Computed values

r2SCAN+U gives MgV4O8 in #5 a distance to the convex hull of 83 meV per atom and a mass density of 4.06 g/cm3.

r2SCAN+U predicts that pyrochlore Lu2V2O7 has a distance to the convex hull of 35 meV per atom and a mass density of 7.71 g/cm3.

DFT-r2SCAN gives Cu2MgSiS4 in #31 a distance to the convex hull of 2 meV per atom, a cohesion energy of 4.09 eV/atom and a mass density of 3.43 g/cm3. When Cu2MgSiS4 (Pmn21) is measured, the density is 3.392 g/cm³ (orthorhombic, from X-ray cell).

DFT-r2SCAN predicts that SnNb2O6 in C2/c has a distance to the convex hull of 0.0 meV per atom, a cohesion energy of 6.27 eV/atom, a mass density of 5.67 g/cm3 and a DFT+SOC formation energy of -2.584 eV/atom.